Calculated properties

## 180° domain wall on the (11-20) plane in wurtzite ZnO, armchair inversion domain wall, biaxial strain of +3% normal to the polar axis
r2SCAN+rVV10 results
d_mean(Zn) inside a domain: 1.988 angstrom
mean Zn bond length at the domain wall: 1.990 angstrom
mean zinc bond length at the transition state of the moving domain wall: 2.003 angstrom